transition-state theory on r2SCAN+rVV10 run on Ru(0001) (clean surface), reaction CoCp(CO)2 → CoCp(CO)2* (between the inhibitors; CoCp(CO)2 = dicarbonyl(cyclopentadienyl)cobalt) at a full inhibitor layer of bis(dimethylamino)dimethylsilane (bound by SiMe2(NMe2)2 → SiC6H17N2* + ½ H2; 1.9 per nm²), surface cell area 1.57 nm², p = 10 Pa (remark: not checked against measurements; from a constrained structure, not a true saddle; the inhibitors move aside, over an unknown barrier; the top may be a constrained point on the way into the layer; with estimated vibrations) finished: log10 of the net rate per site in s⁻¹, ignoring competing reactions (150 °C) = 1.0, log10 of the net rate per site in s⁻¹, ignoring competing reactions (250 °C) = 0.5, log10 of the net rate per site in s⁻¹, ignoring competing reactions (350 °C) = 0.3
transition-state theory on r2SCAN+rVV10 run on Mo(110) (clean surface), reaction Ta(NtBu)(NMe2)3 → Ta(NtBu)(NMe2)2* + NMe2* (Ta(NtBu)(NMe2)3 = (tert-butylimido)tris(dimethylamido)tantalum), surface cell area 1.12 nm², p = 10 Pa (remark: this method missed its lab check on sticking probabilities; the product can fall back, so it assumes a further step that takes 1 s) finished: log10 of the net rate per site in s⁻¹, ignoring competing reactions (150 °C) = 4.1, log10 of the net rate per site in s⁻¹, ignoring competing reactions (250 °C) = 4.0, log10 of the net rate per site in s⁻¹, ignoring competing reactions (350 °C) = 3.7, log10 of the net rate per site in s⁻¹, ignoring competing reactions (450 °C) = 3.5